DFT results

Calculations on L12 TiPt3 in Pm-3m (-1% uniaxial strain along [111]) with PBEsol+DMFT yield a largest screened d-shell local moment in the paramagnetic phase of 0.102 Bohr magnetons, a largest instantaneous d-shell magnetic moment of 1.554 Bohr magnetons and a mass enhancement factor of 1.075. With DFT-PBEsol, we obtain for Al4Sn2TeS in I-4 (remark: doubtful) a mean clamped-ion dielectric constant of 14.03 and a polarization-averaged long-wavelength refractive index of 3.745.